Calculated properties

SrHfP2O8 (space group C2/m, No. 12)
functional: MACE-MPA-0 (machine-learned potential)
bulk modulus B_0: 62 GPa

L1₁-ordered PtCu
functional: N12-SX
N(E) within ~0.2 eV of E_F: 0.266 states/eV per atom
average Fermi velocity: 11.53 10⁵ m/s